Calculated properties

tetragonal SiSe2 (silicon diselenide) (No. 122) | DFT (PBEsol) | lowest optical phonon at the zone centre (negative if imaginary): 65.05 cm⁻¹ | mean electronic relative permittivity: 6.838 | long-wavelength refractive index (mean over directions): 2.615 | birefringence (extraordinary less ordinary index): 0.021
wurtzite aluminum nitride, -0.75% uniaxial strain along [11-20] | DFT (PBE) | mean transverse strain: 0.180 %
trigonal ZnMg2O3 (No. 164), -3.6% uniaxial strain along [0001] | PBE0 | calculated band gap: 5.59 eV
orthorhombic Ti2ZrBa3O9 (No. 25), at 2.5 GPa | DFT (PBEsol) | longest distance from O to its first shell of neighbours: 2.117 Å | change in volume: -1.649 %
GaAsP2, nanosheet | DFT (r2SCAN) | calculated smallest direct gap: 0.538 eV
ZnSnTe2, nanosheet, +1.5% biaxial strain in its plane | PET-MAD-S 1.6 (machine-learned potential) | energy relative to the unstrained cell: 3.474 meV/atom | mean in-plane stress, positive in tension: 0.906 N/m
tetragonal ordered Sn0.5Si0.5O2 (No. 119) | SevenNet-0 (machine-learned potential) (remark: without LO-TO splitting) | top optical phonon: 825 cm-1
CuCl (F-43m), on the lattice of CuBr | PBE+U | mean electron mass: 0.33 m_e; vs experiment: unstrained CuCl (cubic (Td), F-43m): electron mass 0.4 m_e (single crystal)
hexagonal Pd6Si2Ge (No. 190) | revTPSS (remark: doubtful: it includes the strain energy of another functional's geometry) | energy relative to the P-6 order: 4.448 meV/atom
tetragonal ordered Mg0.5Cd0.5PbO2 (No. 99) | rev-vdW-DF2 | energy of formation: -1.40 eV/atom
tetragonal TaTiBa2O6 (No. 123) | PET-OMat-S (machine-learned potential) | elastic constant C44: 94.44 GPa | Poisson's ratio (Hill average): 0.246 | longitudinal speed of sound in a polycrystal: 6.283 km/s | transverse speed of sound in a polycrystal: 3.646 km/s | elastic Debye temperature: 503.4 K
hexagonal NiTmLi (No. 189) | DFT (PBE) | energy of formation: -0.22 eV/atom
Nb2S5 (I4/mmm) | DFT (PBE) | volume: 34.6 Å³/atom
HfZr2CN2 (C2/c) | DFT (LDA) (remark: doubtful: it includes the strain energy of another functional's geometry) | energy relative to the Imm2 order: -1.236 meV/atom
La2NiO4 (Fmmm) | DFT (PBE) | largest spin moment on one atom: 1.265 μB; vs experiment: La2NiO4 (phase not stated): ordered moment 1.68 μB (for Ni, neutron diffraction)
W2PtNi (Pmmm) | DFT (PBEsol) | volume: 14.1 Å³/atom